Computed values

crystal, method, remark, "relative energy of substitutional Ti, referenced to the most stable Ti state there [eV]", energy of the Ti–vacancy complex on Ru sites above the most stable Ti configuration there [eV]
Ti diffusion in bulk hcp Ru, PBEsol, the same calculation in r2SCAN missed its lab check, 0.00, 2.97